1. HfTiPb<sub>2</sub>O<sub>6</sub> (No. 99): vdW-DF-C09 orientationally averaged effective hole mass (harmonic average) 0.496 m_e
2. Ge<sub>4</sub>SSe<sub>2</sub>Te (No. 6), -1% (001) biaxial strain: rev-vdW-DF2 orientationally averaged effective hole mass (harmonic average) 0.270 m_e, E(ε) − E(0) 1.552 meV atom⁻¹, average of the two in-plane principal stresses (tension taken as positive) -0.953 GPa
3. GaScP<sub>2</sub> (No. 156): rSCAN orientationally averaged effective hole mass (harmonic average) 0.347 m_e
4. rocksalt BaO (No. 225), at p = 1 GPa: PBE+SOC orientationally averaged effective hole mass (harmonic average) 1.000 m_e
5. PbMgGe<sub>2</sub>N<sub>4</sub> (No. 8), at p = 2 GPa: revTPSS (remark: doubtful) orientationally averaged effective hole mass (harmonic average) 0.691 m_e
6. ZrSiC2 (P63mc): PBE orientationally averaged effective hole mass (harmonic average) 0.232 m_e
7. La<sub>4</sub>O<sub>4</sub>SSe (No. 10), +1.2% (001) biaxial strain: PBEsol orientationally averaged effective hole mass (harmonic average) 1.100 m_e, E(ε) − E(0) 2.796 meV atom⁻¹, average of the two in-plane principal stresses (tension taken as positive) 1.978 GPa
8. AlBN<sub>2</sub> (No. 160), ε_[0001] = +0.5%, uniaxial: SCAN (remark: doubtful) orientationally averaged effective hole mass (harmonic average) 0.676 m_e